- Cu4GdSc (#58): DFT (PBEsol) formation energy from the elements -0.21 eV/atom
- ordered Ba0.5Sr0.5Cl2 (#123): GAM minimum optical phonon frequency ω_min at the Γ point (imaginary modes negative) 52.56 cm-1, ε_∞ (isotropic average) 2.775, long-wavelength index of refraction (isotropic average) 1.666, birefringence (n_e − n_o) 0.000
- HgMg2O3 (#10), lattice parameters set to Mg2CdO3 values: WC electronic DOS in a window of about ±0.4 eV centered on the Fermi energy 0.131 states/eV per atom
- LaLu2O4 (#63): r2SCAN meta-GGA electronic DOS in a window of about ±0.4 eV centered on the Fermi energy 0.205 states/eV per atom, G_VRH 80.14 GPa, E_Hill 205.4 GPa, VRH Poisson's ratio 0.282, v_L (polycrystal) 5.325 km s⁻¹, transverse acoustic velocity v_T in polycrystalline form 2.935 km s⁻¹
- SeTe (#1): r2SCAN+D3(BJ) atomic volume 30.1 Å³/atom
- MoRh3Ti4 (#123): PET-OMat-S (machine-learned potential) atomic volume 15.2 Å³/atom
- PtRhW6 (#123), at 1.5 GPa: r2SCAN meta-GGA electronic DOS in a window of about ±0.2 eV centered on the Fermi energy 0.837 states/eV per atom
- GeLa2MgO6 (#148): MACE-MPA-0 (machine-learned potential) formation energy from the elements -3.00 eV/atom